{"formula": "reaction Ru(Me-amd)2(CO)* → Ru(Me-amd)2* + CO* on Ru(0001)", "case": "Me-amd: N,N'-dimethylacetamidinate", "xc": "optB88-vdW//rev-vdW-DF2", "remark": "the same calculation in rev-vdW-DF2 missed its lab check; an earlier saddle may be higher", "activation barrier from the adsorbed reactant [eV]": 0.27}